Calculated properties

With transition-state theory on r2SCAN+rVV10, we obtain for the etch step (*Si)SiBr3 + H2O(g) → *SiH + SiBr3(OH)(g) (H2O breaking the last Si-Si back bond) on Si(111):H (1 H per top Si) (in-plane cell area of 1.15 nm²) (remark: this method missed its lab check on barriers) a log₁₀[r(1 Torr, 25 °C)/s⁻¹] for reaction from the gas phase (r per free site) of -24.1, a log₁₀[r(1 Torr, 250 °C)/s⁻¹] for reaction from the gas phase (r per free site) of -12.8, a log₁₀[r(1 Torr, 600 °C)/s⁻¹] for reaction from the gas phase (r per free site) of -6.6, a log10 k (k in s⁻¹, reaction from the adsorbed state, 25 °C) of -18.7 and a log10 k (k in s⁻¹, reaction from the adsorbed state, 250 °C) of -6.3.